Simulation summary

clean NiSi(010) (Pnma setting, b the shortest axis), surface Si atom (bonded to 4 Ni and Si, and to F of the adsorbate; level with the adsorbate-free surface's top heavy atom) beside intact adsorbed WF6, surface coverage 0.89 nm⁻² / r2SCAN ΔSCF on r2SCAN+rVV10 geometries (remark: its lab check passed, but had no case like this; the thin slab distorts; the surface is metastable, as it has a lower form; partly dissociated, with a bond stretched by over 18%; at best metastable, as a reacted form is lower) / core-level Si 2p3/2 binding energy (from the Fermi level, calibrated to one measured line) 100.19 eV / core-level Si 2p3/2 binding-energy shift (relative to the substrate's own line) 0.62 eV / initial-state part of the Si 2p3/2 shift (relative to the substrate's own line) 0.42 eV / final-state (screening) part of the Si 2p3/2 shift (relative to the substrate's own line) 0.20 eV
Si(100)-(2×1) surface made up of H–Si–Si–NH<sub>2</sub> dimers with all NH<sub>2</sub> groups on one side of the row, band of the symmetric C-H stretch of CH3 bonded to Si (3 modes per cell) at the reacting site after the step N-H* + SiMe3(NMe2) → N-SiMe3* + HNMe2, 1.2 nm² surface cell / r2SCAN+rVV10 (remark: the product may have lower forms) / mean length of the stretching bonds 1.095 Å / Cartesian force constant between the bond's two atoms (along the bond) 29.9 eV/Å²
Co(acac)3 adsorbed on Co/Si-terminated CoSi(100), acac: acetylacetonate / r2SCAN+rVV10//rev-vdW-DF2 (remark: the same calculation in rev-vdW-DF2 missed its lab check on binding energies; the slab's lower magnetic state isn't used) / harmonic free energy of adsorption at 10 Pa (200 °C) -0.89 eV / harmonic free energy of adsorption at 10 Pa (300 °C) -0.53 eV / harmonic free energy of adsorption at 10 Pa (400 °C) -0.18 eV
the gas-phase reaction LaCp3(NH2Me) → LaCp3 + MeNH2 / PBE0-D3(BJ) (remark: not checked against measurements) / bond dissociation enthalpy at 298 K 81.2 kJ/mol / reaction entropy at 298 K and 1 bar 150 J/(mol K)